Calculated properties

With optB88-vdW//rev-vdW-DF2, we obtain for AlFI3* → AlI3* + F* on the Al-terminated Al3Ta(110) surface (remark: this method puts whole depositions too far uphill; an adsorbate has partly split) a reaction energy for separately adsorbed reactants and products of -0.40 eV.

Calculations on the reaction Rh(acac)(cod)* + O* → Rh(acac)* + cyclo[CH(O)CH2CH2CHCHCH2CH2CH]* on Rh(211) (acac: acetylacetonate, cod: 1,5-cyclooctadiene) with r2SCAN+rVV10//rev-vdW-DF2 (remark: this method puts whole depositions too far uphill; the slab's lower magnetic state isn't used) yield a reaction energy for separately adsorbed reactants and products of -0.44 eV.